First-principles data

Crystal  Case  Functional  Remark  Result
bare W(110) surface  reaction Mo(PhEt)2 → C16H19Mo* + H* (by C-H scission; Mo(PhEt)2 = bis(ethylbenzene)molybdenum) at a full inhibitor layer of butanethiol (bound by BuSH → C4H9S* + ½ H2; 6.1 per nm²), in-plane cell area 1.48 nm², pressure of the gas 10 Pa  transition-state theory on r2SCAN+rVV10  not checked against measurements; a structure isn't fully relaxed; from a constrained structure, not a true saddle; the inhibitors move aside, over an unknown barrier; with estimated vibrations  Arrhenius Ea of the reaction from the adsorbed state at 250 °C 5.81 eV; log10 of the pre-exponential factor for the reaction from the adsorbed state in s⁻¹ at 250 °C 11.6; decadic logarithm of the rate coefficient in s⁻¹ for reaction out of the adsorbed state at 250 °C -44.3; log10 of the reactive uptake coefficient at 250 °C -58.4
amorphous SiO₂ surface with an OH density of 4.1 nm⁻²  reaction [C4H12NSi]* + CoCp(CO)2 → [C4H12NSi]Co(C5H5)(CO)* + CO (CoCp(CO)2 = dicarbonyl(cyclopentadienyl)cobalt) at a full inhibitor layer of bis(dimethylamino)dimethylsilane (bound by SiMe2(NMe2)2 + H* → SiC4H12N* + C2H7N; 2.1 per nm²), in-plane cell area 1.45 nm², pressure of the gas 10 Pa  transition-state theory on optB88-vdW//r2SCAN+rVV10  not checked against measurements; one patch of a glass that a learned potential made; the slab has a lower form; with estimated vibrations  Arrhenius Ea of the reaction from the adsorbed state at 250 °C 2.07 eV; decadic logarithm of the rate coefficient in s⁻¹ for reaction out of the adsorbed state at 250 °C -7.1; lg(k_rev/s⁻¹), T = 250 °C 11.7; Ea,des of the gaseous product at 250 °C (Arrhenius) 0.22 eV; log10 of the desorption rate constant of the gaseous product in s⁻¹ at 250 °C 12.7; log10 of the reactive uptake coefficient at 250 °C -17.3
bare Ru(0001) surface  reaction Ru(acac)3 → C15H20O6Ru* + H* (by C-H scission; Ru(acac)3 = tris(acetylacetonato)ruthenium) at a full inhibitor layer of aniline (bound by aniline → C6H6N* + ½ H2; 1.9 per nm²), in-plane cell area 1.57 nm², pressure of the gas 10 Pa  transition-state theory on r2SCAN+rVV10  not checked against measurements; from a constrained structure, not a true saddle; the top may be a constrained point on the way into the layer; with estimated vibrations  Arrhenius Ea of the reaction from the adsorbed state at 250 °C 0.46 eV; log10 of the pre-exponential factor for the reaction from the adsorbed state in s⁻¹ at 250 °C 12.1; decadic logarithm of the rate coefficient in s⁻¹ for reaction out of the adsorbed state at 250 °C 7.6; lg(k_rev/s⁻¹), T = 250 °C 4.0; log10 of the reactive uptake coefficient at 250 °C -2.8
bare Cu(111) surface  reaction [C5H7O2]* + HfCp(OMe)3 → OMe* + [C5H7O2]Hf(C5H5)(OMe)2* (HfCp(OMe)3 = (cyclopentadienyl)trimethoxohafnium) at a full inhibitor layer of acetylacetone (enol) (bound by Hacac → C5H7O2* + ½ H2; 2.7 per nm²), in-plane cell area 1.48 nm², pressure of the gas 10 Pa  transition-state theory on rev-vdW-DF2//r2SCAN+rVV10  not checked against measurements; a higher saddle may lie on the way; an unconfirmed saddle; with estimated vibrations  Arrhenius Ea of the reaction from the adsorbed state at 250 °C 0.89 eV; decadic logarithm of the rate coefficient in s⁻¹ for reaction out of the adsorbed state at 250 °C 1.9; log10 of the site-normalised forward rate (s⁻¹) at 250 °C, reverse step neglected -9.0
amorphous HfO₂ surface with an OH density of 6.7 nm⁻²  reaction O-H* + HfCp(NMe2)3 → O-Hf(C5H5)(NMe2)2* + HNMe2 (HfCp(NMe2)3 = (cyclopentadienyl)tris(dimethylamido)hafnium) at a full inhibitor layer of 1,2,4-triazole (bound by triazole + OH* → C2H2N3* + H2O; 4.2 per nm²), less one molecule per cell,, in-plane cell area 1.19 nm², pressure of the gas 10 Pa  transition-state theory on optB88-vdW//r2SCAN+rVV10  not checked against measurements; a surface atom is drawn up, over an unknown barrier; from a constrained structure, not a true saddle; one patch of a glass that a learned potential made; the top may be a constrained point on the way into the layer; with estimated vibrations  Arrhenius Ea of the reaction from the adsorbed state at 250 °C 1.28 eV; decadic logarithm of the rate coefficient in s⁻¹ for reaction out of the adsorbed state at 250 °C -3.1; lg(k_rev/s⁻¹), T = 250 °C 2.0; log10 of the reactive uptake coefficient at 250 °C -11.6
amorphous Al₂O₃ slab terminated by 7.2 F per nm²  reaction Hf(NEtMe)4 → Hf(NEtMe)3* + NEtMe* (Hf(NEtMe)4 = tetrakis(ethylmethylamido)hafnium), in-plane cell area 2.22 nm², pressure of the gas 10 Pa  transition-state theory on optB88-vdW//r2SCAN+rVV10  r2SCAN+rVV10 missed its lab check on sticking probabilities; includes a rearrangement of the surface; one patch of a glass that a learned potential made; the slab has a lower form  Arrhenius Ea of the reaction from the adsorbed state at 250 °C 0.81 eV; decadic logarithm of the rate coefficient in s⁻¹ for reaction out of the adsorbed state at 250 °C 4.9
TiN (100), bare  reaction Co(CO)3(NO) → O* + C3CoNO3* at a full inhibitor layer of butanethiol (bound by BuSH → C4H9S* + ½ H2; 5.6 per nm²), in-plane cell area 1.78 nm², pressure of the gas 10 Pa  transition-state theory on optB88-vdW//r2SCAN+rVV10  not checked against measurements; a higher saddle may lie on the way; an unconfirmed saddle; its electronic state is in doubt; the inhibitors move aside, over an unknown barrier; the reference layer relaxed to a lower form; with estimated vibrations  Arrhenius Ea of the reaction from the adsorbed state at 250 °C 2.55 eV; decadic logarithm of the rate coefficient in s⁻¹ for reaction out of the adsorbed state at 250 °C -13.9
hydroxylated monoclinic ZrO2(-111), with 4.5 bridging OH per nm²  reaction C2H5O* + H2O → EtOH + OH* at a full inhibitor layer of ethanol (bound by EtOH + OH* → C2H5O* + H2O; 4.5 per nm²), 1.33 nm² cell, gas at 10 Pa  transition-state theory on r2SCAN+rVV10  this method missed its lab check on layers' densities and losses; a lower path may exist  Arrhenius Ea of the reaction from the adsorbed state at 250 °C 0.84 eV; log10 of the pre-exponential factor for the reaction from the adsorbed state in s⁻¹ at 250 °C 12.9; decadic logarithm of the rate coefficient in s⁻¹ for reaction out of the adsorbed state at 250 °C 4.8; log10 of the reactive uptake coefficient at 250 °C -1.8
(0001) facet of hexagonal La₂O₃ bearing 10.0 hydroxyl (OH) groups per square nanometer  reaction O-H* + Ru(EtCp)2 → O-Ru(EtCp)* + EtCpH (Ru(EtCp)2 = bis(ethylcyclopentadienyl)ruthenium), in-plane cell area 1.20 nm², pressure of the gas 10 Pa  transition-state theory on ωB97M-V//r2SCAN+rVV10  r2SCAN+rVV10 missed its lab check on sticking probabilities; the slab has a lower form; the surface has many forms, and lower ones may exist  Arrhenius Ea of the reaction from the adsorbed state at 250 °C 2.71 eV; decadic logarithm of the rate coefficient in s⁻¹ for reaction out of the adsorbed state at 250 °C -13.9; lg(k_rev/s⁻¹), T = 250 °C 9.3; log10 of the reactive uptake coefficient at 250 °C -22.7
amorphous MoO₃ surface bearing 4.1 OH groups per square nanometer, a model of the native oxide on Mo metal  reaction [C4H9O3P]H* + MoCl5 → [C4H9O3P]MoCl4* + HCl at a full inhibitor layer of butylphosphonic acid (bound by BuPO3H2 + OH* → PC4H10O3* + H2O; 3.4 per nm²), in-plane cell area 1.46 nm², pressure of the gas 10 Pa  transition-state theory on HSE06-D3(BJ)//r2SCAN+rVV10  not checked against measurements; from a constrained structure, not a true saddle; one patch of a glass that a learned potential made; the products lie above the transition state; with estimated vibrations  Arrhenius Ea of the reaction from the adsorbed state at 400 °C 0.47 eV; decadic logarithm of the rate coefficient in s⁻¹ for reaction out of the adsorbed state at 400 °C 9.7; log10 of the reactive uptake coefficient at 400 °C -2.1
4H-SiC(0001), with one H on each top Si atom  reaction Si-H* + RuO4 → Si-(RuO4·H)*, 0.98 nm² cell, gas at 10 Pa  transition-state theory on r2SCAN+rVV10  this method missed its lab check on sticking probabilities; on the hexagonally stacked one of this polytype's two terraces; with estimated vibrations  Arrhenius Ea of the reaction from the adsorbed state at 250 °C 0.44 eV; log10 of the pre-exponential factor for the reaction from the adsorbed state in s⁻¹ at 250 °C 12.0; decadic logarithm of the rate coefficient in s⁻¹ for reaction out of the adsorbed state at 250 °C 7.8; lg(k_rev/s⁻¹), T = 250 °C -16.1; log10 of the reactive uptake coefficient at 250 °C -5.4